Calculated properties

Crystal, Theory, Remark, Result
a single Mo adatom on Co(0001) with Si in a quarter of its top layer, transition-state theory on RPBE, not checked against measurements; the added element's arrangement is assumed, Γ_hop per path in the easiest direction at 25 °C 2.1e+09 s⁻¹; Γ_hop per path in the easiest direction at 100 °C 9.1e+09 s⁻¹; Γ_hop per path in the easiest direction at 250 °C 5e+10 s⁻¹; Γ_hop per path in the easiest direction at 400 °C 1.3e+11 s⁻¹
Mo adatom on pseudomorphic 2 ML Pd/Ru(0001), transition-state theory on RPBE with r2SCAN+rVV10's prefactor, "not checked against measurements; functionals disagree on its spin; the added element's arrangement is assumed; only a scale, as the barrier is under 3 kT", Γ_hop per path in the easiest direction at 25 °C 1.8e+11 s⁻¹; Γ_hop per path in the easiest direction at 100 °C 3e+11 s⁻¹; Γ_hop per path in the easiest direction at 250 °C 5.3e+11 s⁻¹; Γ_hop per path in the easiest direction at 400 °C 7.3e+11 s⁻¹
Ru monomer on Cu(100) with a quarter of the first-layer atoms replaced by Ir, transition-state theory on RPBE with r2SCAN+rVV10's prefactor, "not checked against measurements; the adatom is metastable, as it's lower once it enters or rearranges the surface; the added element's arrangement is assumed", Γ_hop per path in the easiest direction at 25 °C 1.4e-06 s⁻¹; Γ_hop per path in the easiest direction at 100 °C 0.0071 s⁻¹; Γ_hop per path in the easiest direction at 250 °C 120 s⁻¹; Γ_hop per path in the easiest direction at 400 °C 27000 s⁻¹
single Mo adatom on a pseudomorphic Mo monolayer on Ta(110), transition-state theory on r2SCAN+rVV10, not checked against measurements; the added element's arrangement is assumed, Γ_hop per path in the easiest direction at 25 °C 6.5 s⁻¹; Γ_hop per path in the easiest direction at 100 °C 1200 s⁻¹; Γ_hop per path in the easiest direction at 250 °C 490000 s⁻¹; Γ_hop per path in the easiest direction at 400 °C 1.4e+07 s⁻¹
one adsorbed Mo atom on an W(100) substrate, transition-state theory on r2SCAN+rVV10, this method missed its lab check on barriers; the slab's magnetism may be an artefact, Γ_hop per path in the easiest direction at 25 °C 3.8e-19 s⁻¹; Γ_hop per path in the easiest direction at 100 °C 6.8e-13 s⁻¹; Γ_hop per path in the easiest direction at 250 °C 9e-06 s⁻¹; Γ_hop per path in the easiest direction at 400 °C 0.080 s⁻¹
one adsorbed Pt atom on an Al(111) substrate, transition-state theory on PBEsol with r2SCAN+rVV10's prefactor, "the same calculation in r2SCAN+rVV10 missed its lab check on barriers; only a scale, as the barrier is under 3 kT", Γ_hop per path in the easiest direction at 25 °C 1.8e+11 s⁻¹; Γ_hop per path in the easiest direction at 100 °C 3.1e+11 s⁻¹; Γ_hop per path in the easiest direction at 250 °C 5.6e+11 s⁻¹; Γ_hop per path in the easiest direction at 400 °C 7.8e+11 s⁻¹
a single Ni adatom on Ti(0001), transition-state theory on PBEsol, the same calculation in r2SCAN+rVV10 missed its lab check on barriers; the program warned about an electronic state, Γ_hop per path in the easiest direction at 25 °C 2e+09 s⁻¹; Γ_hop per path in the easiest direction at 100 °C 8.7e+09 s⁻¹; Γ_hop per path in the easiest direction at 250 °C 4.7e+10 s⁻¹; Γ_hop per path in the easiest direction at 400 °C 1.2e+11 s⁻¹
isolated molybdenum adatom on the (111) surface of rhodium subjected to 3% tensile biaxial strain, transition-state theory on PBEsol, not checked against measurements, Γ_hop per path in the easiest direction at 25 °C 19000 s⁻¹; Γ_hop per path in the easiest direction at 100 °C 890000 s⁻¹; Γ_hop per path in the easiest direction at 250 °C 6.9e+07 s⁻¹; Γ_hop per path in the easiest direction at 400 °C 7.7e+08 s⁻¹
one adsorbed Mn atom on an Ni(111) substrate, transition-state theory on RPBE, "the same calculation in r2SCAN+rVV10 missed its lab check on barriers; only a scale, as the barrier is under 3 kT", Γ_hop per path in the easiest direction at 25 °C 1.8e+11 s⁻¹; Γ_hop per path in the easiest direction at 100 °C 2.8e+11 s⁻¹; Γ_hop per path in the easiest direction at 250 °C 4.7e+11 s⁻¹; Γ_hop per path in the easiest direction at 400 °C 6.4e+11 s⁻¹
one adsorbed Co atom on an Au(111) substrate, transition-state theory on PBEsol with r2SCAN+rVV10's prefactor, the same calculation in r2SCAN+rVV10 missed its lab check on barriers, Γ_hop per path in the easiest direction at 25 °C 3.3e+10 s⁻¹; Γ_hop per path in the easiest direction at 100 °C 8.2e+10 s⁻¹
Ru monomer on Mo(110) with a quarter of the first-layer atoms replaced by Al, transition-state theory on r2SCAN+rVV10, not checked against measurements; the added element's arrangement is assumed, Γ_hop per path in the easiest direction at 25 °C 0.00013 s⁻¹; Γ_hop per path in the easiest direction at 100 °C 0.23 s⁻¹; Γ_hop per path in the easiest direction at 250 °C 1100 s⁻¹; Γ_hop per path in the easiest direction at 400 °C 120000 s⁻¹
one platinum atom adsorbed on the bare (0001) face of β-phase Si3N4, transition-state theory on rev-vdW-DF2 with r2SCAN+rVV10's prefactor, "the same calculation in r2SCAN+rVV10 missed its lab check on barriers; the surface is metastable, as it has a lower form", Γ_hop per path in the easiest direction at 25 °C 1.8e-25 s⁻¹; Γ_hop per path in the easiest direction at 100 °C 5.6e-18 s⁻¹; Γ_hop per path in the easiest direction at 250 °C 2e-09 s⁻¹; Γ_hop per path in the easiest direction at 400 °C 0.00011 s⁻¹
a single Ir adatom on Ir(111) with a quarter monolayer of N, transition-state theory on RPBE with r2SCAN+rVV10's prefactor, not checked against measurements; the added element's arrangement is assumed, Γ_hop per path in the easiest direction at 25 °C 0.00042 s⁻¹; Γ_hop per path in the easiest direction at 100 °C 0.67 s⁻¹; Γ_hop per path in the easiest direction at 250 °C 3000 s⁻¹; Γ_hop per path in the easiest direction at 400 °C 310000 s⁻¹
a single Co adatom on Nb(110), transition-state theory on RPBE with r2SCAN+rVV10's prefactor, the same calculation in r2SCAN+rVV10 missed its lab check on barriers; functionals disagree on its spin, Γ_hop per path in the easiest direction at 25 °C 550000 s⁻¹; Γ_hop per path in the easiest direction at 100 °C 1.1e+07 s⁻¹; Γ_hop per path in the easiest direction at 250 °C 3.5e+08 s⁻¹; Γ_hop per path in the easiest direction at 400 °C 2.3e+09 s⁻¹
lone In adatom on H/Si(111) with every first-layer Si atom bearing one H, transition-state theory on r2SCAN+rVV10, this method missed its lab check on barriers; a lower site between the capping atoms may have been missed, Γ_hop per path in the easiest direction at 25 °C 2.6e+10 s⁻¹
lone ruthenium adatom on monolayer MoS2, transition-state theory on rev-vdW-DF2 with r2SCAN+rVV10's prefactor, the same calculation in r2SCAN+rVV10 missed its lab check on barriers, Γ_hop per path in the easiest direction at 25 °C 0.00068 s⁻¹; Γ_hop per path in the easiest direction at 100 °C 1.1 s⁻¹; Γ_hop per path in the easiest direction at 250 °C 5000 s⁻¹; Γ_hop per path in the easiest direction at 400 °C 530000 s⁻¹
isolated Nb adatom on graphene, transition-state theory on rev-vdW-DF2, "the same calculation in r2SCAN+rVV10 missed its lab check on barriers; assumes that the spin changes freely along the path; functionals disagree on its spin; the prefactor is assumed, and may be tenfold off", Γ_hop per path in the easiest direction at 25 °C 4.9e+06 s⁻¹; Γ_hop per path in the easiest direction at 100 °C 1e+08 s⁻¹; Γ_hop per path in the easiest direction at 250 °C 3.6e+09 s⁻¹; Γ_hop per path in the easiest direction at 400 °C 2.8e+10 s⁻¹